hybrid DFT (HSE06) run on CsCaI3 in Cmcm, on the lattice of CsPbI3 finished: theoretical bandgap energy = 4.6 eV
DFT (PBEsol) run on orthorhombic Cs₂TlCl₃ in Immm finished: Debye temperature derived from elastic moduli = 127.9 K
AM05 run on tetragonal BaAlAu₂Ga in I4̄m2 finished: theoretical bandgap energy = 0.0 eV
MACE-MPA-0 (machine-learned potential) run on Mg2CdZnSe4 in P-4m2 finished: volume per atom = 27 Å^3/atom
DFT (PBEsol) run on orthorhombic ordered In₀.₄Al₀.₆P in Imm2 finished: aggregate compressional wave velocity VP = 6.154 km s⁻¹, transverse sound velocity vt of the polycrystalline aggregate = 3.383 km s⁻¹, Debye temperature derived from elastic moduli = 399.2 K
DFT (LDA) run on Sn2Hg2ZnS5 in R3m (remark: doubtful: the gap is so narrow that the bands may be crossed or inverted) finished: theoretical minimum direct energy gap = 0.067 eV
SevenNet-l3i5 (machine-learned potential) run on orthorhombic W₃Ge₂Si₄ in C222 finished: bulk modulus B = 216 GPa
hybrid DFT (HSE06) run on triclinic V₂TaWGe₈ in P1̄ finished: ΔEf = -0.1 eV/atom
r2SCAN+rVV10 run on hexagonal Sc₂AlN in P6₃/mmc finished: theoretical bandgap energy = 0.0 eV
MACE-MPA-0 (machine-learned potential) run on enargite Cu₃AsS₄, under biaxial strain of -0.5% in the (100) plane finished: energy relative to the unstrained structure = 0.326 meV atom⁻¹, average in-plane stress (tensile positive) = -0.560 GPa
HISS run on AgAu2PSe4 in I222, at 1.5 GPa finished: theoretical minimum direct energy gap = 1.913 eV
SevenNet-0 (machine-learned potential) run on trigonal Rb₄SeSO₆ in P3m1 finished: volume per atom = 22 Å^3/atom
PET-OMAD-S (machine-learned potential) run on Y3LuSb2Te2 in Cm finished: bulk modulus B = 60 GPa
DFT (LDA) run on orthorhombic GaBNAs in Pmc2₁ finished: volume per atom = 12 Å^3/atom
DFT (PBEsol) run on rhombohedral CdB₂PbO₆ in R3̄, under biaxial strain of +1.2% in the (101̄0) plane finished: lowest zone-center optical phonon frequency (negative if imaginary) = 110.0 cm⁻¹, relative permittivity εr (electronic contribution, averaged over directions) = 4.691, orientationally averaged refractive index in the long-wavelength limit = 2.166
Stillinger-Weber (force field) run on tetragonal Zn₄SSe₂Te in P4̄m2 finished: elastic stiffness c44 = 40.03 GPa, VRH Poisson's ratio = 0.320, aggregate compressional wave velocity VP = 5.058 km s⁻¹, transverse sound velocity vt of the polycrystalline aggregate = 2.604 km s⁻¹, Debye temperature derived from elastic moduli = 302.5 K
DFT (PBEsol) run on monoclinic La₃YSe₈ in Cm finished: relative permittivity εr (electronic contribution, averaged over directions) = 10.06, orientationally averaged refractive index in the long-wavelength limit = 3.172
r2SCAN+D3(BJ)-ATM run on ZrIrCu in Cmcm finished: mean density of states in a window of roughly ±0.2 eV centred on EF = 0.552 states/eV per atom
PET-OMAD-S (machine-learned potential) run on CuAl2Se4 in P-42m finished: volume per atom = 23 Å^3/atom
hybrid DFT (HSE06) run on monoclinic Na₂NiZnO₄ in P2/m, +2.4% [100] uniaxial strain, lateral dimensions fixed finished: lowest zone-center optical phonon frequency (negative if imaginary) = 106.1 cm⁻¹
PET-OMat-S (machine-learned potential) run on orthorhombic InGa₂AlAs₄ in Amm2, -2% [100] uniaxial strain finished: volume per atom = 25 Å^3/atom
r2SCAN+D3(BJ)-ATM run on monoclinic Ca₃Nb₂O₈ in C2/m (remark: doubtful) finished: mh* (harmonic average over directions) = 2.498 m₀
DFT (PBEsol) run on orthorhombic PtCo₂ in Cmcm finished: volume per atom = 12 Å^3/atom
DFT (PBEsol) run on SrFe2Sb2 in P-3m1 (remark: without LO-TO splitting) finished: top zone-centre optical mode = 264 cm⁻¹